| Crystal | Symmetry | System | Theory | Remark | Result |
|---|---|---|---|---|---|
| Al1 B3 N4 | #38 | - | DFT (PBEsol) | - | bulk modulus K 308 GPa |
| Pt1 S4 Sn1 | #13 | - | DFT (PBEsol) | - | volume per atom 21.8 Å3/atom |
| Ge3 O8 Sr2 | #12 | - | DFT (PBEsol) | - | volume per atom 12.7 Å3/atom |
| CdZnSeTe | R3m | - | DFT (PBEsol) | without LO-TO splitting | ω_max(Γ) 184 cm-1 |
| Cl1 I1 Ta2 Te8 | #5 | - | DFT-LDA | - | CBM effective mass 0.49 m₀ |
| Ag1 Hf3 Mn2 | #123 | - | DFT (PBEsol) | - | calculated energy gap 0.00 eV |
| Co4 Cu1 Se8 | #216 | -1% equibiaxial strain in (111) | GAM | - | volume per atom 20.1 Å3/atom |
| Au1 Cs2 P1 | #63 | - | SG4 | - | CBM effective mass 0.36 m₀ |